Computed values

According to DFT (r2SCAN), SrPdP (No. 187) has a ratio of the second-greatest to the greatest of the three principal plasma energies of 1.

At the DFT (r2SCAN) level, Li6NiZn2Ge3 (No. 44) shows a ratio of the second-greatest to the greatest of the three principal plasma energies of 0.96.